DFT results

HSE06+rVV10 on r2SCAN+rVV10 geometries gives Rh adatom on free-standing tetravacancy graphene (missing one C and its 3 nearest neighbours) (remark: the same calculation in r2SCAN+rVV10 missed its lab check) a binding energy (at its deepest site, against the free atom, positive if bound) of 4.86 eV and an energy relative to an adatom on the pristine sheet (at its deepest site) of -3.59 eV.
HSE06 on r2SCAN+rVV10 geometries predicts that ZrO$_2$ with the monoclinic P21/c structure, Mn acceptors on 3.12% of the cation sublattice, O-site vacancies (1.56%) providing charge compensation (zero stress, one Zr$_{31}$MnO$_{63}$ special quasirandom structure (SQS)) (remark: not checked against measurements) has an energy relative to the polar Pca21 phase of -59.5 meV per formula unit.